Computed values

the reaction SiF3CH3* → CH3* + SiF3* on Si-terminated tetragonal WSi2(112) was studied in RPBE//rev-vdW-DF2, where its energy of the transition state relative to the gas-phase reactant equals 1.85 eV.
A Ga atom (bonded to 4 O at 1.79 to 1.90 Å) in low-density a-InGaZnO4 model with ρ = 5.53 g·cm⁻³ (quenched structure 3, no defects) was studied in HSE06 on r²SCAN geometries (remark: such values missed their lab check; a learned potential made the glass), where its quadrupole coupling C_Q of ⁷¹Ga equals -17.6 MHz.